Simulation summary

| Compound | System | Functional | Distance from the P solute to the nearest Al atom [Å] | Distance from the P solute to the nearest Sc atom [Å] | Phosphorus solute atomic volume from Voronoi analysis [Å³] |
|---|---|---|---|---|---|
| phosphorus atom in place of aluminum at the Σ5 [001](210) symmetric tilt grain boundary in L12 Al3Sc | most favorable segregation site, 1 solute per 1.12 nm² | r²SCAN | 2.51 | 2.77 | 16.1 |